First-principles data

Compound & Space group & System & lab value & Functional & Remark & Result \\
\hline
B11 TiAg & - & Ag-site Co (CoAg), 1 of 16 replaced & - & mBEEF & doubtful: it includes the strain energy of another functional's geometry & substitution energy 0.79 eV \\
CoPd$_{2}$ (001) & Immm & 16.2 Å thick & - & r2SCAN & - & magnetic moment 0.94 μB/atom \\
VCr2Mn & I4/mmm & (100) surface, 8.0 Å film & - & PBEsol & - & work function 4.91 eV \\
CaAuAl2 & Cmcm & Pb substituting for Al, 1 in 16 & - & r2SCAN+rVV10 & - & substitution energy 0.53 eV \\
ordered Sn$_{0.5}$Ge$_{0.25}$Si$_{0.25}$ & I2$_{1}$2$_{1}$2$_{1}$ & Si-site Sb (SbSi), 12.5% Sb-doped & - & HSE06 & - & calculated gap between filled and empty levels 0.000 eV \\
Co5Ni3Cu2 & Pm & neutral Cu vacancy (next to 6 Co, 2 Cu and 4 Ni), 40-atom cell & - & PBEsol & doubtful: it relaxed to a cell whose proportions differ from the given one's by over 8% & density of states within about 0.4 eV of the Fermi level 1.107 states/eV per atom; spin polarisation near the Fermi level -66.79 %; net spin moment of the cell 40.68 μB; largest spin moment on one atom 1.753 μB \\
orthorhombic-I HfO2 & Pbca & (010) surface, 5.0 Å film & bulk HfO2 (amorphous): band gap = 5.7 eV (electron energy loss spectroscopy) & HSE06 & - & calculated band gap 5.41 eV \\
AgHg$_{2}$GaTe$_{4}$ & I$\bar{4}$2m & Hg-site Tl (TlHg), 1 of 8 replaced & - & r2SCAN & - & substitution energy 0.45 eV \\
CoPt$_{2}$Al & P4/mmm & Al-site Pb (PbAl), 1 of 8 replaced & - & PBEsol & - & density of states within about 0.4 eV of the Fermi level 1.027 states/eV per atom; spin polarisation near the Fermi level -59.43 %; net spin moment of the cell 13.94 μB; largest spin moment on one atom 1.527 μB \\
K$_{8}$Na$_{3}$Tl$_{13}$ & R$\bar{3}$m & neutral Tl vacancy (VTl) (next to 5 K, 1 Na and 6 Tl), supercell size: 24 atoms & - & r2SCAN & doubtful: the average over energy may be far from the value at the Fermi level itself, and can even change the other way & density of states within about 0.4 eV of the Fermi level 0.385 states/eV per atom \\
Mn$_{7}$VB$_{8}$ & P$\bar{1}$ & pair in the middle configuration & - & r2SCAN & - & density of states within about 0.4 eV of the Fermi level 0.412 states/eV per atom; spin polarisation near the Fermi level 17.65 %; net spin moment of the cell 29.8 μB; largest spin moment on one atom 2.331 μB; interaction energy of the pair (negative for attraction) 0.011 eV \\
Zr$_{2}$Ti$_{2}$BiSb (100) & I4mm & 6.0 Å thick & - & PBEsol & - & work function 3.77 eV \\
PdPtNi4B2 & Amm2 & - & - & HSE12+SOC & doubtful: it relaxed to a cell whose proportions differ from the given one's by over 8% & volume 10.3 Å³/atom \\
ordered Ge$_{0.5}$Si$_{3.5}$C & P1 & - & - & r2SCAN & - & volume 16.1 Å³/atom \\
InGa3Te2S2 & Cm & - & - & HSE06+D3 & - & calculated band gap 0.64 eV \\
Na$_{3}$LiCa$_{2}$N$_{2}$I$_{2}$ & Fmmm & Ca-site Sb (SbCa), 1 of 6 replaced & - & PBEsol & - & calculated gap between filled and empty levels 0.142 eV; calculated widest gap near the Fermi level 0.240 eV \\
Zr$_{2}$TiGa$_{2}$ (100) & P4/mbm & 7.0 Å thick & - & PBEsol & - & surface energy 2.25 J/m2 \\
Ca6AuAg & I4/mmm & - & - & PET-OMAD-S (machine-learned potential) & without LO-TO splitting & highest zone-center phonon 184 cm-1 \\
AuSn$_{3}$Sb (010) & P2$_{1}$/c & 4.5 Å thick & - & HSE06 & doubtful & density of states within about 0.2 eV of the Fermi level 0.248 states/eV per atom \\
TiMoAl$_{2}$ & Imm2 & - & - & PBEsol & without LO-TO splitting & highest zone-center phonon 366 cm-1 \\
Mo$_{2}$Ni & I4/mcm & - & - & LDA & doubtful: it includes the strain energy of another functional's geometry & formation energy 0.05 eV/atom \\
HfTeSe4 & C2/m & neutral Se vacancy (next to 2 Hf and 1 Te), 36-atom cell & - & optB88-vdW & - & calculated widest gap near the Fermi level 0.676 eV; calculated gap between filled and empty levels 0.676 eV \\
Ba4SiGe3N8 & P-4 & - & - & PBEsol+D3(BJ) & doubtful: it includes the strain energy of another functional's geometry & formation energy -0.82 eV/atom \\
Nb$_{2}$NiAs (010) & P2$_{1}$/m & 3.6 Å thick & - & PBEsol & - & density of states within about 0.2 eV of the Fermi level 0.972 states/eV per atom \\